Calculated properties

According to DFT-PBE, the (0 0 1) face of rutile HfO2 (thickness t = 4.9 Å) has an average distance from each atom to its closest neighbor of 1.999 Å, a film thickness measured between the outermost atomic centers of 3.088 Å and a shortest nearest-neighbor distance of 1.979 Å.
According to DFT-PBE, the (1 0 1) face of CaCo2Ge2 (I4/mmm) (thickness t = 3.7 Å) has an average distance from each atom to its closest neighbor of 2.419 Å, a film thickness measured between the outermost atomic centers of 3.442 Å and a shortest nearest-neighbor distance of 2.288 Å.
At the DFT-r2SCAN level, the (1 1 0) face of MgNi2Ga (Fm-3m) (thickness t = 8.3 Å) shows an average distance from each atom to its closest neighbor of 2.483 Å, a film thickness measured between the outermost atomic centers of 6.857 Å and a shortest nearest-neighbor distance of 2.439 Å.
According to DFT-PBEsol, the (1 1 0) face of rock-salt CsF (thickness t = 12.6 Å) has an average distance from each atom to its closest neighbor of 2.840 Å, a film thickness measured between the outermost atomic centers of 10.46 Å and a shortest nearest-neighbor distance of 2.805 Å.
According to DFT-PBEsol, the (1 1 0) face of L10 NiFe (thickness t = 5.2 Å) has an average distance from each atom to its closest neighbor of 2.446 Å, a film thickness measured between the outermost atomic centers of 3.472 Å and a shortest nearest-neighbor distance of 2.434 Å.
According to DFT-PBEsol, the (0 1 0) face of NbVO5 (Cm) (thickness t = 3.7 Å) has an average distance from each atom to its closest neighbor of 1.742 Å, a film thickness measured between the outermost atomic centers of 2.745 Å and a shortest nearest-neighbor distance of 1.610 Å.
According to DFT-PBEsol, the (0 0 1) face of Ruddlesden-Popper Sr2TiO4 (I4/mmm) (thickness t = 18.8 Å) has an average distance from each atom to its closest neighbor of 2.115 Å, a film thickness measured between the outermost atomic centers of 16.48 Å and a shortest nearest-neighbor distance of 1.939 Å.
According to DFT-PBEsol, the (10-10) surface of Al6C3SeS2 (P31m) (15.5 Å film) has an average distance from each atom to its closest neighbor of 2.026 Å, a film thickness measured between the outermost atomic centers of 14.46 Å and a shortest nearest-neighbor distance of 1.834 Å.
According to PBE+D3(BJ), a nanosheet of Sb2S3 (C2/m) (2-layer slab) has an average distance from each atom to its closest neighbor of 2.508 Å, a z_max − z_min of the atomic positions of 15.63 Å and an average layer-to-layer distance of 9.009 Å.
At the DFT (LDA) level, a sheet of Ge4SeS3 shows an average distance from each atom to its closest neighbor of 2.399 Å, a z_max − z_min of the atomic positions of 2.531 Å, a lattice parameter along the a axis of 7.547 Å, a unit cell dimension b of 7.919 Å, an average bond length from Se to its 5 closest atoms of 2.698 Å and an average bond length from S to its 5 closest atoms of 2.667 Å.
At the DFT-r2SCAN level, the (10-11) face of CaAl2Si2-type BaCd2As2 (P-3m1) (thickness t = 13.9 Å) shows an average distance from each atom to its closest neighbor of 2.808 Å, a film thickness measured between the outermost atomic centers of 13.55 Å and a shortest nearest-neighbor distance of 2.605 Å.
At the r2SCAN+D3(BJ) level, a nanosheet of WMoVS6 (Cm) (2-layer slab) shows an average distance from each atom to its closest neighbor of 2.370 Å, a z_max − z_min of the atomic positions of 9.132 Å and an average layer-to-layer distance of 6.013 Å.
At the DFT-PBE level, the (1 1 0) face of ScInN2 (P4/mmm) (thickness t = 6.9 Å) shows an average distance from each atom to its closest neighbor of 2.247 Å, a film thickness measured between the outermost atomic centers of 4.680 Å and a shortest nearest-neighbor distance of 2.184 Å.
According to DFT-PBEsol, the (100) surface of InGa2Al2As5 (I-4m2) (6.1 Å film) has an average distance from each atom to its closest neighbor of 2.476 Å, a film thickness measured between the outermost atomic centers of 4.719 Å and a shortest nearest-neighbor distance of 2.442 Å.
According to DFT-PBEsol, a nanosheet of Sb3GaS4Te2 has an average distance from each atom to its closest neighbor of 2.600 Å, a z_max − z_min of the atomic positions of 6.173 Å, a lattice parameter along the a axis of 3.888 Å, a unit cell dimension b of 7.166 Å and an average bond length from S to its 3 closest atoms of 2.650 Å.
According to DFT-PBEsol, the (1 1 1) face of Fe3Ge (Pm-3m) (thickness t = 8.3 Å) has an average distance from each atom to its closest neighbor of 2.497 Å, a film thickness measured between the outermost atomic centers of 6.647 Å and a shortest nearest-neighbor distance of 2.482 Å.